PBEsol ΔSCF on r²SCAN+rVV10 geometries predicts that a surface O atom (bonded to H and Hf, and to Si of the adsorbate; 0.2 Å above the adsorbate-free surface's top heavy atom) beside intact adsorbed SiF2 on hydroxylated m-HfO2(-111) slab with 2.3 singly coordinated and 2.3 bridge-bonded OH groups per nm² of surface (θ = 0.76 nm⁻²) (remark: its lab check passed, but had no case like this) has an O 1s core ionization energy (relative to the vacuum level of the surface with no adsorbate, calibrated using one experimental peak) of 538.17 eV and a binding energy offset of the oxygen 1s photoemission peak from the substrate's own peak of 2.82 eV.